Calculated properties

HSE03 run on Y₄Au₅In (P4/mmm, no. 123) finished: density of states N(E) averaged over approximately EF ± 0.2 eV = 0.514 states/eV per atom